Computed values

monoclinic hafnium oxide (P2_1/c), pair made of a titanium-on-hafnium substitution and an indium-on-hafnium substitution (TiHf–InHf), charge 0, spin 1/2, about C1 symmetry, nucleus: O with 3 Hf at 2.14 to 2.22 Å and 1 Ti at 2.27 Å, 2.85 Å from the atom with the most spin / r2SCAN on HSE06 geometries (remark: a lower, rearranged state exists) / ¹⁷O quadrupole coupling constant: -1.54 MHz / spin density integrated over the atom's Voronoi cell: 0.019 electrons